DFT results

Q: What does rev-vdW-DF2 give for CH₃CHCH* → CH₂CHCH* + H* on η2-CuAl(001) (Al/Cu-terminated, axis convention b < c < a)?
A: The C-H distance in the transition state (breaking bond) is 1.66 Å, the magnitude of the transition state's imaginary frequency (rigid slab) is 868 cm-1, the net Bader charge on the adsorbate in the transition state is -1.38 e and the zero-point correction to the forward barrier is -0.18 eV.